Calculated properties

Crystal & Symmetry & System & Method & Remark & Result \\
\hline
GaAl$_3$O$_6$ & No. 148 & chlorine replacing oxygen, 18f site at (0.0, 0.31, 0.13) & r²SCAN with HSE06 band edges & - & charge-state transition level (+/0) referenced to the VBM 5.84 eV; charge-state transition level (+/0) under the CBM 1.04 eV \\
zincblende ZnS & No. 216 & complex of a hydrogen interstitial defect and sodium replacing zinc & r2SCAN meta-GGA & - & pairing energy (Na$_{\mathrm{Zn}}$′ + H$_{\mathrm{i}}^{•}$ -> (Na$_{\mathrm{Zn}}$–H$_{\mathrm{i}}$)$^{×}$, energy cost of separating the pair) 0.90 eV; pairing energy (Na$_{\mathrm{Zn}}$′ + H$_{\mathrm{i}}$′ -> (Na$_{\mathrm{Zn}}$–H$_{\mathrm{i}}$)′′, energy cost of separating the pair) -0.25 eV \\
SmSI(0001) & No. 166 & I-terminated, with Sm beneath & r²SCAN+rVV10 & - & surface energy per unit area 0.1 J/m^2 \\
BaPdSi(110) & No. 198 & Ba-terminated, with BaPdSi beneath & r2SCAN meta-GGA & - & surface energy per unit area 0.9 J/m^2 \\
ZrB$_{12}$ & No. 225 & neutral boron vacancy, μ_B at the B-rich limit & r2SCAN meta-GGA & - & formation energy 3.1 eV \\
Zr$_4$NbTe$_4$(310) & No. 87 & Te-terminated, with Zr, Te and Zr beneath & r2SCAN meta-GGA & - & electron work function 3.5 eV \\
SnTe & No. 63 & - & HSE06 hybrid DFT & - & computed monolayer band gap 1.02 eV \\
Bi3Te4 & R-3m & (0001) surface, ending in Te over Bi & r²SCAN+rVV10 & - & surface energy per unit area 0.2 J/m^2 \\
Ir$_3$Si$_4$ & No. 62 & isolated P solute atom & r2SCAN meta-GGA & it replaces Si; with a chemical potential of -0.45 eV for the replaced atom & enthalpy of solution from the pure element 0.20 eV \\
Ti3IrPtIn3 & P-6 & (0001) surface, ending in half a plane of Ti over IrPtIn3 & r2SCAN meta-GGA & - & local moment on the titanium atoms nearest the surface 0.81 μ_B \\
HP2-SiS$_2$ & - & nitrogen replacing sulfur, on the 4e position, fractional coordinates 0.41, 0.14, 0.58 & r²SCAN with HSE06 band edges & - & no. of unpaired e⁻ (charge +1) 0.00; no. of unpaired e⁻ (charge 0) 1; no. of unpaired e⁻ (charge -1) 0.00 \\
Mg$_2$GeSe$_4$ & No. 62 & germanium self-interstitial, growth conditions most conducive to defect formation & r²SCAN with HSE06 band edges & further charges may be stable & formation energy (charge +4, Fermi level at VBM) -0.85 eV; formation energy (charge +3, Fermi level at VBM) -0.40 eV; formation energy (charge +2, Fermi level at VBM) -0.40 eV; formation energy (charge +1, Fermi level at VBM) 1.14 eV; formation energy (charge 0, Fermi level at VBM) 2.69 eV; formation energy (charge -1, Fermi level at VBM) 4.55 eV \\
CaPd$_2$P$_2$ & No. 139 & isolated Sn solute atom & r2SCAN meta-GGA & it replaces P; with a chemical potential of -0.46 eV for the replaced atom & enthalpy of solution from the pure element 0.57 eV \\
Rb$_2$NaMnO$_4$(010) & No. 11 & O-terminated, with Rb$_2$NaMnO$_2$ beneath & r²SCAN+U & - & position of filled surface states above the valence band edge 0.41 eV; scalar surface stress ½ Tr f (positive if tensile) -0.1 N/m \\
diamond-cubic C & - & interstitial antimony diffusion, +1 charge state, unpaired electrons: 2 & HSE06 hybrid DFT & The final single points moved r2SCAN's barrier by +0.16 eV, so it depends on the k-points, or on which electronic state a run finds; If the spin changes on the way, to 0 unpaired electrons, the barrier in r2SCAN could be as low as 5.20 eV; If the spin changes on the way, to 0 unpaired electrons, the barrier in HSE06 could be as low as 5.27 eV & migration barrier in all three dimensions 6.43 eV \\
Sc$_2$S$_3$ & No. 12 & magnesium replacing scandium, crystallographic site 2d, (x, y, z) = (0, 0.5, 0.5) & DD-RSH-CAM & further charges may be stable & charge-state transition level (+/−) referenced to the VBM 0.26 eV; charge-state transition level (+/−) under the CBM 2.03 eV \\
PdTiO$_4$ & No. 109 & fluorine replacing oxygen, Wyckoff position 8b (0, 0.3, 0.5), chemical potentials fixed by the host's decomposition products & r²SCAN with HSE06 band edges & further charges may be stable & formation energy (charge +1, Fermi level at VBM) -1.04 eV \\
BaSi2O5 & C2/c & As on Si's site, site 8f at 0.07 0.11 0.77, in the growth that favours it most & r²SCAN with HSE06 band edges & further charges may be stable & formation energy (charge +1, Fermi level at VBM) -1.70 eV; formation energy (charge 0, Fermi level at VBM) 2.09 eV; formation energy (charge -1, Fermi level at VBM) 5.46 eV; formation energy (charge -2, Fermi level at VBM) 11.73 eV; formation energy (charge -3, Fermi level at VBM) 17.87 eV \\
BaLa$_2$PdO$_5$(100) & No. 127 & La-terminated, with 2 O beneath & r2SCAN meta-GGA & - & surface energy per unit area 1.4 J/m^2 \\
gamma-Au$_5$Zn$_8$(110) & - & AuZn-terminated, with Au$_2$Zn$_2$ beneath & r2SCAN meta-GGA & - & scalar surface stress ½ Tr f (positive if tensile) 1.7 N/m \\
ZrHg$_3$(110) & No. 221 & terminated by half a plane of Hg, with ZrHg beneath & r2SCAN meta-GGA & - & scalar surface stress ½ Tr f (positive if tensile) 0.9 N/m \\
Ca$_2$HfZrO$_6$ & No. 14 & erbium replacing calcium & r²SCAN with HSE06 band edges & further charges may be stable & N$_{unpaired}$ (excluding 4f, q = +1) 0.00; N$_{unpaired}$ (excluding 4f, q = 0) 1 \\
RbTi$_2$Br$_9$ & No. 13 & titanium self-interstitial, chemical potentials set by the host's decomposition products & r²SCAN+rVV10 with HSE06 band edges & further charges may be stable & E$_{form}$ (E$_F$ at midgap) 0.38 eV \\
baddeleyite-type HfO$_2$ & - & complex of tin replacing hafnium and magnesium replacing hafnium & HSE06 hybrid DFT & the host may rearrange around Mg_Hf–Sn_Hf(+1); a lower state of Mg_Hf–Sn_Hf(+1) may be missing & magnetic moment (q = +1) 1 μ_B \\